| Crystal | Symmetry | System | Method | Smallest-magnitude principal value of the ¹⁴N hyperfine tensor [MHz] | Principal component of A(¹⁴N) with the second-largest magnitude [MHz] | Largest-magnitude principal value of the ¹⁴N hyperfine tensor [MHz] | Part of the ¹⁴N hyperfine constant a_iso due to core-electron spin polarization [MHz] |
|---|---|---|---|---|---|---|---|
| h-BN | P6_3/mmc, #194 | Mg-vacancy pair (Mg_B–V_N), at the measured lattice, charge +1, spin 1/2, about Cs symmetry, nucleus: N with 3 B at 1.44 Å, 2.44 Å from the atom with the most spin, mean of 2 alike | HSE | 3.21 | 3.37 | 8.15 | -1.49 |
| wurtzite GaN | - | Be-vacancy pair (Be_Ga–V_Ga), charge -2, spin 1, about C1 symmetry, nucleus: N with 1 Be at 1.76 Å and 2 Ga at 1.92 to 1.93 Å, with the most spin | HSE | -3.48 | -3.87 | 55.3 | -20.0 |
| 2H-AlN | - | B-vacancy pair (B_Al–V_N), charge +2, spin 1/2, about Cs symmetry, nucleus: N with 4 Al at 1.84 to 1.91 Å, 1.84 Å from the atom with the most spin, mean of 2 alike | HSE | 4.96 | 5.00 | 9.80 | -1.39 |
| orthorhombic Si2N2O | Cmc2_1, #36 | N-N pair (N_O–N_O), charge +1, spin 1/2, about Cs symmetry, nucleus: N with 3 Si at 1.70 to 1.73 Å, 2.75 Å from the atom with the most spin, mean of 2 alike | HSE | 1.70 | 1.79 | 4.55 | -0.71 |